Computed values

Formula, Space group, System, Theory, Remark, Result
"single Sn adatom on 4H-SiC(0001), with one H on each top Si atom", -, -, transition-state theory on HSE06//r²SCAN+rVV10 with r²SCAN+rVV10's prefactor, "the same calculation in r2SCAN+rVV10 missed its lab check on barriers; only a scale, as the barrier is under 3 kT", "rate constant k_hop(250 °C) per path, easiest direction 3.6e+10 s⁻¹; rate constant k_hop(400 °C) per path, easiest direction 6.6e+10 s⁻¹"
hydroxylated m-HfO₂(-111) with terminal and bridging OH coverages of 2.3 and 2.3 nm⁻², -, "surface Hf atom (bonded to 6 O, and to I of the adsorbate; 1.9 Å below the adsorbate-free surface's top heavy atom) beside intact adsorbed HI, coverage = 0.76/nm2", r²SCAN+rVV10, "at best metastable, as a reacted form is lower", distance from Hf to its nearest bonded O neighbour 2.00 angstrom; Hf-O bond length (max) 2.25 angstrom; Hf–I bond length to the adsorbate 3.34 angstrom
diamond cubic Si, Fd-3m, "Bi on Si's site next to interstitial Cl, net spin 0 μB at charge +2 and 1 μB at charge +1", HISS, one charge is never the lowest (negative U); the pair isn't bound at some charges; such values missed their lab check, "vertical absorption energy for exciting an electron from the defect at charge +1 to the conduction band 0.84 eV; vertical PL energy, valence band hole captured by the defect at q = +1 0.58 eV"
zinc-blende GaP, "F-43m, #216", "Cl_P, charge q = 0, with off-site relaxation of Cl, n_def = 1×10²⁰ cm⁻³", PBEsol (partly with r²SCAN force constants) + T-matrix and Boltzmann transport, "the same calculation in r2SCAN missed its lab check; rough, as an atom is too loosely held to be harmonic", relative decrease in lattice thermal conductivity κ_L at room temperature 76 %; 300 K thermal resistivity rise due to defects 34 m K/kW
cuprite (Cu₂O), -, "(Cl_O + Cl_O) complex, q = -2", r2SCAN, "such values missed their lab check, which had only other elements", "initial-state chemical shift of the copper 2p binding energy for one atom 3.4 Å from the centre of the defect, referenced to the perfect lattice -1.02 eV; copper 2p initial-state core-level shift (CLS) in binding energy with respect to the pristine crystal, for the one atom with the lower value among 2 inequivalent types 3.9 Å from the center of the defect -1.24 eV; Cu 2p BE(defective) − BE(pristine), initial state only, single atom, higher-valued of 2 kinds of site at 3.9 Å from the defect centre -0.48 eV; initial-state chemical shift of the copper 2p binding energy for one atom 4.1 Å from the centre of the defect, referenced to the perfect lattice -1.37 eV; initial-state chemical shift of the copper 2p binding energy for one atom 4.7 Å from the centre of the defect, referenced to the perfect lattice -1.22 eV; copper 2p initial-state core-level shift (CLS) in binding energy with respect to the pristine crystal, for the one atom with the lower value among 2 inequivalent types 4.8 Å from the center of the defect -1.29 eV"
cleavage of SiCl₄* into SiCl₃* + Cl* on a NiSi₂(111) slab terminated by Si and pre-covered by 1.7 PF₃ per nm², -, in-plane cell area 1.15 nm², harmonic transition-state theory on optB88-vdW//rev-vdW-DF2, "the same calculation in rev-vdW-DF2 missed its lab check on clean surfaces' barriers; only an estimate, as no saddle converged; may be too fast, as any rise to the separated fragments isn't counted", log10 of the forward rate constant in s⁻¹ at 200 °C 7.5; log10 of the forward rate constant in s⁻¹ at 300 °C 8.3; log10 of the forward rate constant in s⁻¹ at 400 °C 8.9
hexagonal GaN, "P6₃mc, #186", "primary N recoil, B4 (wurtzite) structure, knock-on atom with 4 bonds to Ga, 192-atom box at 0 K, knock-on direction [0.19 0.81 -1 0.17], 14° from aiming at a first neighbour, Ga atom at forward distance 1.9 Å and lateral offset 0.5 Å", r²SCAN molecular dynamics, not checked against measurements; from the kinematics of one head-on collision with a free atom, lowest Xe ion impact energy that can deliver the threshold recoil for any residual damage 56.5 eV; E_min of electrons to transfer E_d (any surviving defect) 113 keV
a single Zn adatom on Ti(0001), -, -, PBEsol, the same calculation in r2SCAN+rVV10 missed its lab check on metal adatoms; the program warned about an electronic state, adsorption energy relative to the free atom (negative = bound) -1.865 eV
"Ir(111)-(2×2)-O (θ = 1/4, fcc sites)", -, "surface Ir atom (bonded to 9 Ir, and to Si of the adsorbate; 1.2 Å below the adsorbate-free surface's top heavy atom) beside intact adsorbed SiCl2, coverage = 0.98/nm2", r²SCAN ΔSCF on r²SCAN+rVV10 geometries, "its lab check passed, but had no case like this; a bond of the surface opens", Ir 4f7/2 core-level binding energy relative to E_F (calibrated against one experimental peak) 60.58 eV; Ir 4f7/2 CLS relative to the substrate component -0.23 eV; initial-state contribution to the Ir 4f7/2 core-level shift relative to the substrate peak -0.42 eV; final-state term of ΔE_B(Ir 4f7/2) relative to the substrate peak 0.19 eV
amorphous GaZnO_x (Ga/Zn = 2/1), -, O vacancy holding one H (charge -1; with two electrons trapped on metals), r2SCAN, not checked against measurements; a learned potential made the glass; with the core hole its sign may differ; some sites may ionize in a larger cell; some sites include a lasting rearrangement of the glass, "site-to-site 1σ variation in the initial-state O 1s CLS for 26 sites, each an average over O within 4 Å of the defect, relative to the same atoms without the defect 0.11 eV"
amorphous GaZnO_x (Ga/Zn = 1/5), -, "O atom (bonded to 4 Zn at 1.94 to 2.09 Å), pristine, quenched model 6", LAK on r²SCAN geometries, such values missed their lab check; a learned potential made the glass, ¹⁷O quadrupole coupling constant (C_Q) 1.77 MHz
hexagonal TaN, "P-62m, #189", "Heᵢ, lowest-energy site, relative to He gas", r²SCAN+rVV10 on rescaled r²SCAN geometries, not checked against measurements, heat of solution without zero-point correction 4.94 eV; solution energy with zero-point vibrational energy (ZPVE) evaluated at the r2SCAN level 5.03 eV
interstitial Si near the interface of Si4O5N2 on Si(001), -, "0.3 Å into the amorphous Si4O5N2 from interface 1, bonded to 1 N + 3 Si at charge +2, bonded to 1 O + 2 Si at charge -2", HSE06, one site in one model; the defect moves or rebonds away from this site, "total spin magnetization in charge state +1 1 μ_B; shortest bond distance from the Si atom, to a neighbouring H, charge state +1 1.534 angstrom; IAO atomic charge of Si for the defect in charge state +1 0.49 e; Hirshfeld spin moment of the Si atom carrying the most spin, charge state +1 0.43 μ_B"
amorphous In-Ga-Zn oxide (In:Ga:Zn = 2:1:3), -, "O atom (neighbours Zn at 1.93 Å (which has 4 O), Zn at 1.96 Å (5 O), Zn at 1.99 Å (4 O), Zn at 2.06 Å (4 O)), defect-free, quenched sample 5, 1 eV broadening, energy scale calibrated to ZnO's measured peak", LAK with a full core hole on r²SCAN geometries, not checked against measurements; a learned potential made the glass, "O K-edge absorption cross section at the 1st of 3 peaks 1.14 Mb; maximum cross-section σ_max of O K-edge absorption peak 2 of 3 1.16 Mb; O K-edge XAS peak height (absolute cross section, 3rd of 3 peaks) 0.37 Mb"
A-La₂O₃, -, "Cr_La, charge -2, spin 5/2, about C1 symmetry, nucleus: La with 7 O at 2.39 to 2.76 Å, 5.4 Å from the atom with the most spin", HSE06, this charge is never the stable one; the ground state is unsure, N↑ − N↓ in the atom's Voronoi cell 0.004 electrons; integrated d spin density inside the atomic PAW sphere 0.002 electrons; f-orbital spin population in the atom's PAW sphere 0.001 electrons
Al, Fm-3m, interstitial N next to a vacancy of Al, r2SCAN, not checked against measurements, relative formation energy of N (most stable site = 0) 1.00 eV
AlN (10-10) face with all top aluminum sites singly occupied by NH₂ and all top nitrogen sites singly occupied by hydrogen, -, "C atom (in C5H5Mg; bonded to H and 2 C; one of 2 alike) of the adsorbed product of the step N-H* + MgCp2 → N-Mg(C5H5)* + CpH, coverage = 1.08/nm2", PBEsol ΔSCF on r²SCAN+rVV10 geometries, "its lab check passed, but had no case like this; the product may have lower forms", "C 1s core-level binding energy (CLBE, from the surface's pre-adsorption vacuum level, aligned to one measured peak) 288.37 eV"
first-order saddle point for N diffusion into the stepped Rh(211) surface, -, "N coverage 5.6 nm⁻² (4 per cell), least strongly bound atom between its lowest-energy surface and subsurface (depth ≤ 2.15 Å) sites, others stay on the surface", rev-vdW-DF2, -, "N vibrational frequency (lower of two transverse modes, frozen lattice) 656 cm-1; vibrational wavenumber of N in the frozen host (upper of two modes normal to the path) 765 cm-1"
zinc blende BeO doped with 50% Zn on the cation sites, -, "fully relaxed, single Be₂₄Zn₂₄O₄₈ SQS", HSE06 on r²SCAN+rVV10 geometries, not checked against measurements, "valence-band-edge shift from the wurtzite phase, referenced to the anions 0.02 eV; conduction band edge position relative to the wurtzite conduction band edge, aligned at the anions -0.09 eV"
amorphous InGaO_x (In/Ga = 2/1), -, "In atom (bonded to 7 O; 3.99 Å from the defect) at interstitial H (charge -1; as H on metal; nearest metals In at 1.8 Å, In at 1.8 Å, Ga at 3.0 Å, Ga at 3.1 Å and In at 3.3 Å)", r2SCAN, "not checked against measurements; a learned potential made the glass; usually not the lowest form at this charge; without the cell's charged background, about 0.2 eV higher per unit of positive charge; with the core hole its sign may differ", initial-state chemical shift of the In 1s binding energy from its mean in the defect-free film 0.04 eV; defect-induced initial-state shift in the In 1s binding energy of the same atom 0.07 eV
gaseous SFCl, -, name: chlorofluorosulfur, binary-encounter-Bethe (BEB) theory on G0W0 levels//ωB97X-D3(BJ), not checked against measurements, total electron ionization cross section at 10 eV 0.0146 Å²; total electron ionization cross section at 12 eV 0.293 Å²; total electron ionization cross section at 15 eV 0.970 Å²; total electron ionization cross section at 20 eV 2.53 Å²; total electron ionization cross section at 30 eV 4.95 Å²; total electron ionization cross section at 50 eV 7.09 Å²
rearranged amorphous Al₂O₃ with F, -, "one impact of a neutral 25 eV H atom, 0° incidence, line of flight 1.32 Å from F located 0.7 Å above the top and 1.45 Å from Al located 0.5 Å under the top, surface temperature 0 K, at the frame of greatest force on the projectile", r²SCAN+rVV10 on r²SCAN geometries, "not checked against measurements; one trajectory, not a mean; a learned potential made the glass", potential energy relative to the slab at rest and the projectile at infinity 12.59 eV
the reaction SiH2I2* → SiH2I* + I* on Si-terminated CoSi2(111) precovered with 5.4 Co per nm², -, 1.12 nm² cell, harmonic transition-state theory on optB88-vdW//rev-vdW-DF2, "the same calculation in rev-vdW-DF2 missed its lab check on clean surfaces' barriers; an adsorbed state may be short-lived; it may split as it lands; the saddle has no imaginary mode on a rigid slab; the barrier may be too low, as DFT didn't follow the whole path; an earlier saddle may be higher", log10 of the forward rate constant in s⁻¹ at 200 °C 11.6; log10 of the forward rate constant in s⁻¹ at 300 °C 11.8; log10 of the forward rate constant in s⁻¹ at 400 °C 11.9
amorphous InGaO_x (In/Ga = 1/5), -, "O atom (bonded to 1 In and 2 Ga; 3.75 Å from the defect) at an O vacancy (charge 0; the missing O was bonded to 1 In and 2 Ga; nearest metals Ga at 1.3 Å, Ga at 1.8 Å, In at 2.4 Å, Ga at 3.3 Å and Ga at 3.6 Å)", r2SCAN, not checked against measurements; a learned potential made the glass; with the core hole its sign may differ, initial-state chemical shift of the O 1s binding energy from its mean in the defect-free film 0.07 eV; defect-induced initial-state shift in the O 1s binding energy of the same atom 0.00 eV